Simulation summary

compound  symmetry  functional  result
Mg3PtIn  Pmmn  r2SCAN  interband ε2 (3 eV) 7.4; interband ε2 (5 eV) 3.3
Rh2Zn2Si  P4/mbm  r2SCAN  interband ε2 (0.5 eV) 20; interband ε2 (0.75 eV) 14; interband ε2 (1 eV) 10; interband ε2 (1.25 eV) 5.2; interband ε2 (1.5 eV) 5.1; interband ε2 (2 eV) 13
Y2Rh3IrSi4  P-4m2  r2SCAN  interband ε2 (3 eV) 9.7; interband ε2 (5 eV) 7.6
GdMg  P4/mmm  r2SCAN  interband ε2 (0.5 eV) 46; interband ε2 (0.75 eV) 30; interband ε2 (1 eV) 21; interband ε2 (1.25 eV) 17; interband ε2 (1.5 eV) 18; interband ε2 (2 eV) 13
Pt2RhIn  I-4m2  r2SCAN  interband ε2 (0.5 eV) 55; interband ε2 (0.75 eV) 40; interband ε2 (1 eV) 31; interband ε2 (1.25 eV) 35; interband ε2 (1.5 eV) 30; interband ε2 (2 eV) 30
SrAu2Ga2Sn  P-3m1  r2SCAN  interband ε2 (0.5 eV) 41; interband ε2 (0.75 eV) 43; interband ε2 (1 eV) 40; interband ε2 (1.25 eV) 35; interband ε2 (1.5 eV) 23; interband ε2 (2 eV) 18
CsKBiO3  C2/c  r2SCAN  interband ε2 (0.5 eV) 0.60; interband ε2 (0.75 eV) 0.71; interband ε2 (1 eV) 1.2; interband ε2 (1.25 eV) 0.31; interband ε2 (1.5 eV) 0.05; interband ε2 (2 eV) 0.00
TaNiS5  Cmcm  r2SCAN+rVV10  interband ε2 (0.5 eV) 25; interband ε2 (0.75 eV) 25; interband ε2 (1 eV) 22; interband ε2 (1.25 eV) 13; interband ε2 (1.5 eV) 13; interband ε2 (2 eV) 13
Pd4AgGa  Cmmm  r2SCAN  interband ε2 (3 eV) 9.7; interband ε2 (5 eV) 5.5
Hf4C2Se  R-3m  r2SCAN  interband ε2 (3 eV) 7.8; interband ε2 (5 eV) 11
W2Ir9Pd  P4/mmm  r2SCAN  interband ε2 (0.5 eV) 104; interband ε2 (0.75 eV) 60; interband ε2 (1 eV) 63; interband ε2 (1.25 eV) 57; interband ε2 (1.5 eV) 58; interband ε2 (2 eV) 49
Ta4CuGaC2  P-6m2  r2SCAN  interband ε2 (3 eV) 17; interband ε2 (5 eV) 9.1
CaMg8Rh4  I4/mmm  r2SCAN  interband ε2 (3 eV) 11; interband ε2 (5 eV) 3.8
Hf3Zn2  P4/mmm  r2SCAN  interband ε2 (3 eV) 15; interband ε2 (5 eV) 7.0
Mg2CuGe2  C2/m  r2SCAN  interband ε2 (3 eV) 25; interband ε2 (5 eV) 7.0
NiAs-type CuSn  P63/mmc  r2SCAN  interband ε2 (3 eV) 6.9; interband ε2 (5 eV) 4.5